- NbMoW4CN5 (Pm): optB88-vdW electronic DOS in a window of about ±0.4 eV centered on the Fermi energy 0.440 states/eV per atom
- Ti2NbCo8Al (Fmmm), -1% biaxial strain in the (001) plane: r2SCAN+rVV10 electronic DOS in a window of about ±0.4 eV centered on the Fermi energy 0.858 states/eV per atom
- ordered MoZrS2.5Te1.5 (P3m1), on the lattice of Mo2W2S5Te3: DFT (LDA) electronic DOS in a window of about ±0.4 eV centered on the Fermi energy 0.413 states/eV per atom, maximum atom-resolved spin moment 0.000 Bohr magnetons
- Nb4GaS8 (F-43m), at 8 GPa: DFT-PBEsol electronic DOS in a window of about ±0.4 eV centered on the Fermi energy 0.450 states/eV per atom
- Ta12Os3Ir (I4/mmm): BEEF-vdW electronic DOS in a window of about ±0.4 eV centered on the Fermi energy 0.568 states/eV per atom
- Pt5Cu2Al7 (Cmmm), -2.4% biaxial strain in the (001) plane: DFT-PBEsol electronic DOS in a window of about ±0.4 eV centered on the Fermi energy 0.257 states/eV per atom, avg. in-plane stress (+ = tension) -3.846 GPa
- Sc2CrPt9 (P4/mmm): AM05+SOC electronic DOS in a window of about ±0.4 eV centered on the Fermi energy 0.830 states/eV per atom, maximum atom-resolved spin moment 2.689 Bohr magnetons, largest orbital moment magnitude on any atom 0.150 Bohr magnetons
- Mo5CrN6 (C2/m): optB86b-vdW electronic DOS in a window of about ±0.4 eV centered on the Fermi energy 0.570 states/eV per atom, spin polarisation near the Fermi level 11.06 %, maximum atom-resolved spin moment 2.649 Bohr magnetons
- ordered Zr0.25Ti1.75N (Amm2), +2.4% uniaxial strain along [100], other dimensions held: DFT-PBEsol electronic DOS in a window of about ±0.4 eV centered on the Fermi energy 0.542 states/eV per atom, strain energy per atom 9.181 meV/atom, longitudinal stress in uniaxial tension (+) or compression (−) 9.685 GPa
- Sn3In6Te11Se (Cm): rev-vdW-DF2 electronic DOS in a window of about ±0.4 eV centered on the Fermi energy 0.342 states/eV per atom
- Ti4Co2AgIn4 (P2/m), +1.2% biaxial strain in the (001) plane: DFT (r2SCAN) (remark: doubtful: the average over energy may be far from the value at the Fermi level itself, and can even change the other way) electronic DOS in a window of about ±0.4 eV centered on the Fermi energy 0.654 states/eV per atom
- ZrCoGe (Pnma), +2% uniaxial strain along [010], other dimensions held: DFT (r2SCAN) electronic DOS in a window of about ±0.4 eV centered on the Fermi energy 0.689 states/eV per atom, strain energy per atom 5.324 meV/atom, longitudinal stress in uniaxial tension (+) or compression (−) 5.245 GPa
- Ni5Cu4Ge2Sb (P3m1): OFR2 electronic DOS in a window of about ±0.4 eV centered on the Fermi energy 0.498 states/eV per atom
- CuPbSiP3 (Cm): WC electronic DOS in a window of about ±0.4 eV centered on the Fermi energy 0.235 states/eV per atom
- Nb2MoReSe8 (P3m1), -3% biaxial strain in the (0001) plane: MN12-SX electronic DOS in a window of about ±0.4 eV centered on the Fermi energy 0.409 states/eV per atom
- TaNb5C3Se6 (Cm): rVV10 electronic DOS in a window of about ±0.4 eV centered on the Fermi energy 0.268 states/eV per atom, GH 36.79 GPa, Hill-averaged Young's modulus 93.38 GPa, Poisson's ratio (Voigt–Reuss–Hill average) 0.269